Simulation summary

Formula & System & Theory & Remark & Result \\
\hline
a 4-atom Ag cluster on TiN(111), with a full layer of NH in the places of the next N & lowest form found, unreacted with the surface & DFT (PBEsol) & the same calculation in r2SCAN+rVV10 missed its lab check; a larger cell may hold a lower, longer shape; an idealized termination & binding energy per atom against isolated adatoms (positive if bound) 0.92 eV; energy to detach one atom as an isolated adatom 1.17 eV; energy per atom relative to the bulk metal 1.45 eV; binding energy per atom against free atoms (positive if bound) 1.63 eV; energy to split into adsorbed clusters of 2 and 2 atoms 1.01 eV \\
ruthenium cluster containing 4 atoms, supported on copper(111) & lowest form found, unreacted with the surface & DFT (PBEsol) & the same calculation in r2SCAN+rVV10 missed its lab check; a cluster changed between flat and heaped in this method; its magnetic state differs between methods & binding energy per atom against isolated adatoms (positive if bound) 1.84 eV; energy to detach one atom as an isolated adatom 3.02 eV; energy per atom relative to the bulk metal 2.06 eV; binding energy per atom against free atoms (positive if bound) 5.71 eV; energy to split into adsorbed clusters of 2 and 2 atoms 3.18 eV \\
adsorbed Rh cluster of 3 atoms on alpha-cristobalite SiO2 (101) having 4.9 Si-CH3 terminations per nm² & lowest form found, unreacted with the surface & DFT (PBEsol) & the same calculation in r2SCAN+rVV10 missed its lab check; an atom lies within the surface; rests on an intact structure that is metastable against reacting with the surface & binding energy per atom against isolated adatoms (positive if bound) 0.62 eV; energy to detach one atom as an isolated adatom 1.28 eV \\
cluster of 5 In atoms on adsorbate-free tetragonal W2N(001) isostructural with β-Mo2N & lowest form found, unreacted with the surface & RPBE & the same calculation in r2SCAN+rVV10 missed its lab check; the surface is metastable, as it has a lower form & binding energy per atom against isolated adatoms (positive if bound) 0.01 eV; energy to detach one atom as an isolated adatom 0.04 eV; binding energy per atom against free atoms (positive if bound) 2.51 eV; energy to split into adsorbed clusters of 3 and 2 atoms 0.28 eV \\
cluster of 3 Ru atoms on a WSe2 monolayer & lowest form found, unreacted with the surface & DFT (PBEsol) & the same calculation in r2SCAN+rVV10 missed its lab check & binding energy per atom against isolated adatoms (positive if bound) 1.02 eV; energy per atom relative to the bulk metal 3.68 eV; binding energy per atom against free atoms (positive if bound) 4.09 eV \\
4-atom titanium cluster supported on monolayer HfS2 in the 1T phase & lowest form found, unreacted with the surface & rev-vdW-DF2 & the same calculation in r2SCAN+rVV10 missed its lab check & binding energy per atom against isolated adatoms (positive if bound) -0.22 eV; energy to detach one atom as an isolated adatom -0.82 eV; energy per atom relative to the bulk metal 0.92 eV; binding energy per atom against free atoms (positive if bound) 4.46 eV; energy to split into adsorbed clusters of 2 and 2 atoms -0.65 eV \\
iridium cluster containing 4 atoms, supported on silver(111) & lowest form found, unreacted with the surface & DFT (PBEsol) & the same calculation in r2SCAN+rVV10 missed its lab check & binding energy per atom against isolated adatoms (positive if bound) 1.96 eV; energy to detach one atom as an isolated adatom 3.15 eV; energy per atom relative to the bulk metal 2.55 eV; binding energy per atom against free atoms (positive if bound) 5.83 eV; energy to split into adsorbed clusters of 2 and 2 atoms 3.48 eV \\
a 3-atom Pd cluster on Ru(0001), with a full layer of H in fcc hollows & lowest form found, including any reaction with the surface & RPBE & the same calculation in r2SCAN+rVV10 missed its lab check; it reacts with the surface, and a lower structure may well be missing & binding energy per atom against isolated adatoms (positive if bound) 0.42 eV; binding energy per atom against free atoms (positive if bound) 2.78 eV \\